DFT results

r²SCAN gives polar Pca2₁ HfO2 containing Gd on 6.25% of cation sites together with compensating O-site vacancies on 1.56% of O sites (coherently strained (001) film, 0% biaxial, disorder represented by one Hf30Gd2O63 quasirandom cell, single ferroelectric domain, 1-axis long, 3-axis parallel to the fluorite-referenced polarization) (remark: not checked against measurements) an elastic stiffness constant C11 of 361 GPa, an elastic stiffness constant C22 of 391 GPa, an elastic stiffness constant C33 of 390 GPa, an elastic stiffness constant C23 of 128 GPa, an elastic stiffness constant C13 of 109 GPa and an elastic stiffness constant C12 of 141 GPa.
GGA-PBEsol predicts that polar Pca2₁ ZrO2 containing La on 6.25% of cation sites together with compensating O-site vacancies on 1.56% of O sites (coherently strained (111) film, +1% biaxial, disorder represented by one Zr30La2O63 quasirandom cell, single ferroelectric domain, 1-axis long, 3-axis parallel to the fluorite-referenced polarization) (remark: not checked against measurements) has an elastic stiffness constant C11 of 303 GPa, an elastic stiffness constant C22 of 338 GPa, an elastic stiffness constant C33 of 339 GPa, an elastic stiffness constant C23 of 114 GPa, an elastic stiffness constant C13 of 94 GPa and an elastic stiffness constant C12 of 117 GPa.
GGA-PBEsol gives polar Pca2₁ Hf0.5Zr0.5O2 containing Sc on 6.25% of cation sites together with compensating O-site vacancies on 1.56% of O sites (coherently strained (111) film, 0% biaxial, disorder represented by one Hf15Zr15Sc2O63 quasirandom cell, single ferroelectric domain, 1-axis long, 3-axis parallel to the fluorite-referenced polarization) (remark: not checked against measurements) an elastic stiffness constant C11 of 367 GPa, an elastic stiffness constant C22 of 377 GPa, an elastic stiffness constant C33 of 378 GPa, an elastic stiffness constant C23 of 128 GPa, an elastic stiffness constant C13 of 115 GPa and an elastic stiffness constant C12 of 148 GPa.
r²SCAN predicts that Hf0.5Zr0.5O2:Ce (Pca2₁, Ce on 9.38% of cation sites) (no applied stress, random alloy modelled by one Zr15Hf14Ce3O64 SQS, single-domain, axis convention: 1 the longest axis, 3 parallel to P on the fluorite-referenced branch) (remark: not checked against measurements) has an elastic stiffness constant C11 of 347 GPa, an elastic stiffness constant C22 of 389 GPa, an elastic stiffness constant C33 of 384 GPa, an elastic stiffness constant C23 of 133 GPa, an elastic stiffness constant C13 of 109 GPa and an elastic stiffness constant C12 of 138 GPa.
r²SCAN predicts that wurtzite ZnO alloyed with Cd at 4.17% of the cation sites (no applied stress, one SQS realization with cell contents Zn46Cd2O48, uniformly poled (one domain)) (remark: not checked against measurements) has an elastic stiffness constant C11 of 205 GPa, an elastic stiffness constant C12 of 127 GPa, an elastic stiffness constant C13 of 112 GPa, an elastic stiffness constant C33 of 215 GPa and an elastic stiffness constant C44 of 37 GPa.
GGA-PBEsol gives wurtzite AlN alloyed with Lu at 8.33% of the cation sites ((0001) monodomain film, in-plane biaxial strain 0%, a single quasi-random Al44Lu4N48 configuration) (remark: not checked against measurements) an elastic stiffness constant C11 of 342 GPa, an elastic stiffness constant C12 of 137 GPa, an elastic stiffness constant C13 of 116 GPa, an elastic stiffness constant C33 of 303 GPa and an elastic stiffness constant C44 of 103 GPa.
r²SCAN gives polar orthorhombic (Pca21) Hf0.5Zr0.5O2 with Gd on 6.25% of the cation sites and compensating vacancies on 1.56% of the O sites ((001) film at +1% biaxial strain, one quasi-random Hf15Zr15Gd2O63 cell, single domain, axis 1 the long one and 3 along the polarization as counted from fluorite) (remark: not checked against measurements) an elastic stiffness constant C11 of 293 GPa, an elastic stiffness constant C22 of 367 GPa, an elastic stiffness constant C33 of 361 GPa, an elastic stiffness constant C23 of 115 GPa, an elastic stiffness constant C13 of 87 GPa and an elastic stiffness constant C12 of 104 GPa.
r²SCAN+rVV10 predicts that Gd–Si co-doped polar o-phase HfO2 (Pca2_1) with Gd on 12.5% and Si on 6.25% of cation sites, compensated by vacancies on 3.12% of O sites (no applied stress, random alloy modelled by one Hf26Gd4Si2O62 SQS, single-domain, axis convention: 1 the longest axis, 3 parallel to P on the fluorite-referenced branch) (remark: not checked against measurements; the polar phase is strongly distorted) has an elastic stiffness constant C11 of 162 GPa, an elastic stiffness constant C22 of 308 GPa, an elastic stiffness constant C33 of 265 GPa, an elastic stiffness constant C23 of 55 GPa, an elastic stiffness constant C13 of 7 GPa and an elastic stiffness constant C12 of 33 GPa.
r²SCAN gives polar orthorhombic (Pca21) ZrO2 ((011) film at -2% biaxial strain, single domain, axis 1 the long one and 3 along the polarization as counted from fluorite) (remark: not checked against measurements) an elastic stiffness constant C11 of 423 GPa, an elastic stiffness constant C22 of 420 GPa, an elastic stiffness constant C33 of 395 GPa, an elastic stiffness constant C23 of 141 GPa, an elastic stiffness constant C13 of 132 GPa and an elastic stiffness constant C12 of 173 GPa.
GGA-PBEsol predicts that polar Pca2₁ Hf0.5Zr0.5O2 containing Sr on 3.12% of cation sites together with compensating O-site vacancies on 1.56% of O sites (coherently strained (111) film, -2% biaxial, disorder represented by one Zr16Hf15SrO63 quasirandom cell, single ferroelectric domain, 1-axis long, 3-axis parallel to the fluorite-referenced polarization) (remark: not checked against measurements) has an elastic stiffness constant C11 of 399 GPa, an elastic stiffness constant C22 of 373 GPa, an elastic stiffness constant C33 of 359 GPa, an elastic stiffness constant C23 of 126 GPa, an elastic stiffness constant C13 of 132 GPa and an elastic stiffness constant C12 of 165 GPa.
GGA-PBEsol gives polar Pca2₁ Hf0.5Zr0.5O2 containing Ca on 3.12% of cation sites together with compensating O-site vacancies on 1.56% of O sites (coherently strained (001) film, +3% biaxial, disorder represented by one Zr16Hf15CaO63 quasirandom cell, single ferroelectric domain, 1-axis long, 3-axis parallel to the fluorite-referenced polarization) (remark: not checked against measurements) an elastic stiffness constant C11 of 145 GPa, an elastic stiffness constant C22 of 318 GPa, an elastic stiffness constant C33 of 314 GPa, an elastic stiffness constant C23 of 92 GPa, an elastic stiffness constant C13 of 43 GPa and an elastic stiffness constant C12 of 24 GPa.
r²SCAN+rVV10 gives wurtzite AlN alloyed with Sc at 41.7% of the cation sites ((0001) monodomain film, in-plane biaxial strain -2%, a single quasi-random Al28Sc20N48 configuration) (remark: not checked against measurements) an elastic stiffness constant C11 of 311 GPa, an elastic stiffness constant C12 of 160 GPa, an elastic stiffness constant C13 of 141 GPa, an elastic stiffness constant C33 of 227 GPa and an elastic stiffness constant C44 of 85 GPa.
r²SCAN gives wurtzite Al0.75Sc0.25N with 2.08% Zn and 2.08% Hf on the cation sublattice (no applied stress, one SQS realization with cell contents Al34Sc12HfZnN48, uniformly poled (one domain)) (remark: not checked against measurements) an elastic stiffness constant C11 of 323 GPa, an elastic stiffness constant C12 of 144 GPa, an elastic stiffness constant C13 of 127 GPa, an elastic stiffness constant C33 of 248 GPa and an elastic stiffness constant C44 of 102 GPa.
LDA gives wurtzite AlN with 16.7% Zn and 16.7% Ti on the cation sublattice ((0001) monodomain film, in-plane biaxial strain 0%, a single quasi-random Al32Zn8Ti8N48 configuration) (remark: not checked against measurements) an elastic stiffness constant C11 of 336 GPa, an elastic stiffness constant C12 of 149 GPa, an elastic stiffness constant C13 of 130 GPa, an elastic stiffness constant C33 of 286 GPa and an elastic stiffness constant C44 of 92 GPa.
GGA-PBEsol predicts that wurtzite AlN with 8.33% Zn and 8.33% Zr on the cation sublattice ((0001) monodomain film, in-plane biaxial strain 0%, a single quasi-random Al40Zn4Zr4N48 configuration) (remark: not checked against measurements) has an elastic stiffness constant C11 of 335 GPa, an elastic stiffness constant C12 of 140 GPa, an elastic stiffness constant C13 of 115 GPa, an elastic stiffness constant C33 of 296 GPa and an elastic stiffness constant C44 of 96 GPa.
r²SCAN+rVV10 gives polar Pca2₁ Hf0.5Zr0.5O2 containing Mg on 3.12% of cation sites together with compensating O-site vacancies on 1.56% of O sites (coherently strained (111) film, -2% biaxial, disorder represented by one Zr16Hf15MgO63 quasirandom cell, single ferroelectric domain, 1-axis long, 3-axis parallel to the fluorite-referenced polarization) (remark: not checked against measurements) an elastic stiffness constant C11 of 421 GPa, an elastic stiffness constant C22 of 407 GPa, an elastic stiffness constant C33 of 394 GPa, an elastic stiffness constant C23 of 138 GPa, an elastic stiffness constant C13 of 136 GPa and an elastic stiffness constant C12 of 174 GPa.
HSE gives polar orthorhombic (Pca2_1) ZrO2, Sn on 6.25% of cation sites, uncompensated O vacancies on 1.56% of O sites (no applied stress, random alloy modelled by one Zr30Sn2O63 SQS, single-domain, axis convention: 1 the longest axis, 3 parallel to P on the fluorite-referenced branch) (remark: not checked against measurements) an elastic stiffness constant C11 of 306 GPa, an elastic stiffness constant C22 of 373 GPa, an elastic stiffness constant C33 of 369 GPa, an elastic stiffness constant C23 of 119 GPa, an elastic stiffness constant C13 of 79 GPa and an elastic stiffness constant C12 of 111 GPa.
GGA-PBEsol predicts that polar orthorhombic (Pca21) ZrO2 with N on 3.12% of the anion sites and compensating vacancies on 1.56% of the O sites ((001) film at +2% biaxial strain, Zr32O61N2 cell, single domain, axis 1 the long one and 3 along the polarization as counted from fluorite) (remark: not checked against measurements) has an elastic stiffness constant C11 of 267 GPa, an elastic stiffness constant C22 of 347 GPa, an elastic stiffness constant C33 of 341 GPa, an elastic stiffness constant C23 of 111 GPa, an elastic stiffness constant C13 of 82 GPa and an elastic stiffness constant C12 of 86 GPa.
LDA predicts that ZrO2:Ti (Pca2₁, Ti on 12.5% of cation sites) (no applied stress, random alloy modelled by one Zr28Ti4O64 SQS, single-domain, axis convention: 1 the longest axis, 3 parallel to P on the fluorite-referenced branch) (remark: not checked against measurements) has an elastic stiffness constant C11 of 360 GPa, an elastic stiffness constant C22 of 384 GPa, an elastic stiffness constant C33 of 363 GPa, an elastic stiffness constant C23 of 123 GPa, an elastic stiffness constant C13 of 103 GPa and an elastic stiffness constant C12 of 143 GPa.
GGA-PBEsol gives polar Pca2₁ Hf0.5Zr0.5O2 containing Zn on 6.25% of cation sites together with compensating O-site vacancies on 3.12% of O sites (no applied stress, random alloy modelled by one Hf15Zr15Zn2O62 SQS, single-domain, axis convention: 1 the longest axis, 3 parallel to P on the fluorite-referenced branch) (remark: not checked against measurements) an elastic stiffness constant C11 of 334 GPa, an elastic stiffness constant C22 of 360 GPa, an elastic stiffness constant C33 of 371 GPa, an elastic stiffness constant C23 of 127 GPa, an elastic stiffness constant C13 of 109 GPa and an elastic stiffness constant C12 of 136 GPa.
LDA predicts that Y–Gd co-doped polar o-phase HfO2 (Pca2_1) with Y on 3.12% and Gd on 3.12% of cation sites, compensated by vacancies on 1.56% of O sites (no applied stress, random alloy modelled by one Hf30YGdO63 SQS, single-domain, axis convention: 1 the longest axis, 3 parallel to P on the fluorite-referenced branch) (remark: not checked against measurements) has an elastic stiffness constant C11 of 405 GPa, an elastic stiffness constant C22 of 396 GPa, an elastic stiffness constant C33 of 387 GPa, an elastic stiffness constant C23 of 135 GPa, an elastic stiffness constant C13 of 133 GPa and an elastic stiffness constant C12 of 166 GPa.
LDA predicts that wurtzite AlN with Mg on 25% of the cation sites and Ta on 12.5% of the cation sites ((0001) film at +2% biaxial strain, one quasi-random Al30Mg12Ta6N48 cell, single domain) (remark: not checked against measurements) has an elastic stiffness constant C11 of 283 GPa, an elastic stiffness constant C12 of 121 GPa, an elastic stiffness constant C13 of 121 GPa, an elastic stiffness constant C33 of 146 GPa and an elastic stiffness constant C44 of 103 GPa.
LDA gives polar orthorhombic (Pca21) HfO2 with Sc on 6.25% of the cation sites and compensating vacancies on 1.56% of the O sites ((001) film at +3% biaxial strain, one quasi-random Hf30Sc2O63 cell, single domain, axis 1 the long one and 3 along the polarization as counted from fluorite) (remark: not checked against measurements) an elastic stiffness constant C11 of 247 GPa, an elastic stiffness constant C22 of 359 GPa, an elastic stiffness constant C33 of 344 GPa, an elastic stiffness constant C23 of 107 GPa, an elastic stiffness constant C13 of 75 GPa and an elastic stiffness constant C12 of 67 GPa.
HSE gives wurtzite GaN with 25% Ca and 25% Ge on the cation sublattice (no applied stress, one SQS realization with cell contents Ga24Ca12Ge12N48, uniformly poled (one domain)) (remark: not checked against measurements) an elastic stiffness constant C11 of 238 GPa, an elastic stiffness constant C12 of 114 GPa, an elastic stiffness constant C13 of 100 GPa, an elastic stiffness constant C33 of 245 GPa and an elastic stiffness constant C44 of 71 GPa.
r²SCAN gives wurtzite AlN alloyed with Gd at 16.7% of the cation sites ((0001) monodomain film, in-plane biaxial strain 0%, a single quasi-random Al40Gd8N48 configuration) (remark: not checked against measurements) an elastic stiffness constant C11 of 312 GPa, an elastic stiffness constant C12 of 134 GPa, an elastic stiffness constant C13 of 113 GPa, an elastic stiffness constant C33 of 301 GPa and an elastic stiffness constant C44 of 92 GPa.
GGA-PBEsol predicts that wurtzite AlN with 25% Mg and 8.33% W on the cation sublattice (no applied stress, one SQS realization with cell contents Al32Mg12W4N48, uniformly poled (one domain)) (remark: not checked against measurements; the gap is narrow, which makes responses unsure) has an elastic stiffness constant C11 of 279 GPa, an elastic stiffness constant C12 of 118 GPa, an elastic stiffness constant C13 of 102 GPa, an elastic stiffness constant C33 of 224 GPa and an elastic stiffness constant C44 of 84 GPa.
HSE gives Pca21-phase HfO2 with Ce on 12.5% of cation sites, the Ce dopants taking adjacent cation planes normal to the polar phase's c axis in succession (zero stress, Hf28Ce4O64 supercell, single domain, axis 1 ∥ long axis, axis 3 ∥ P (fluorite reference)) (remark: not checked against measurements) an elastic stiffness constant C11 of 347 GPa, an elastic stiffness constant C22 of 411 GPa, an elastic stiffness constant C33 of 402 GPa, an elastic stiffness constant C23 of 138 GPa, an elastic stiffness constant C13 of 105 GPa and an elastic stiffness constant C12 of 141 GPa.
GGA-PBEsol predicts that Hf0.5Zr0.5O2:Ge (Pca2₁, Ge on 6.25% of cation sites) (coherently strained (001) film, +1% biaxial, disorder represented by one Hf15Zr15Ge2O64 quasirandom cell, single ferroelectric domain, 1-axis long, 3-axis parallel to the fluorite-referenced polarization) (remark: not checked against measurements) has an elastic stiffness constant C11 of 254 GPa, an elastic stiffness constant C22 of 358 GPa, an elastic stiffness constant C33 of 357 GPa, an elastic stiffness constant C23 of 124 GPa, an elastic stiffness constant C13 of 80 GPa and an elastic stiffness constant C12 of 92 GPa.
LDA gives wurtzite Al0.67Sc0.33N with B on 12.5% of the cation sites (stress-free, one quasi-random Al26Sc16B6N48 cell, single domain) (remark: not checked against measurements) an elastic stiffness constant C11 of 290 GPa, an elastic stiffness constant C12 of 158 GPa, an elastic stiffness constant C13 of 130 GPa, an elastic stiffness constant C33 of 161 GPa and an elastic stiffness constant C44 of 98 GPa.
LDA gives wurtzite GaN with 8.33% Be and 8.33% Ge on the cation sublattice (no applied stress, one SQS realization with cell contents Ga40Be4Ge4N48, uniformly poled (one domain)) (remark: not checked against measurements) an elastic stiffness constant C11 of 369 GPa, an elastic stiffness constant C12 of 134 GPa, an elastic stiffness constant C13 of 97 GPa, an elastic stiffness constant C33 of 404 GPa and an elastic stiffness constant C44 of 98 GPa.
r²SCAN gives polar Pca2₁ HfO2 containing Sr on 3.12% of cation sites together with compensating O-site vacancies on 1.56% of O sites (coherently strained (001) film, 0% biaxial, disorder represented by one Hf31SrO63 quasirandom cell, single ferroelectric domain, 1-axis long, 3-axis parallel to the fluorite-referenced polarization) (remark: not checked against measurements) an elastic stiffness constant C11 of 368 GPa, an elastic stiffness constant C22 of 389 GPa, an elastic stiffness constant C33 of 389 GPa, an elastic stiffness constant C23 of 126 GPa, an elastic stiffness constant C13 of 108 GPa and an elastic stiffness constant C12 of 139 GPa.
GGA-PBEsol gives wurtzite GaN with Zn on 16.7% of the cation sites and Ti on 16.7% of the cation sites ((0001) film at -2% biaxial strain, one quasi-random Ga32Zn8Ti8N48 cell, single domain) (remark: not checked against measurements) an elastic stiffness constant C11 of 319 GPa, an elastic stiffness constant C12 of 154 GPa, an elastic stiffness constant C13 of 119 GPa, an elastic stiffness constant C33 of 347 GPa and an elastic stiffness constant C44 of 69 GPa.